First-principles data

rSCAN run on HfCu2 (I4/mmm) finished: density of states within about 0.2 eV of the Fermi energy = 0.467 states/eV per atom, average electron speed at the Fermi level = 2.780 10⁵ m/s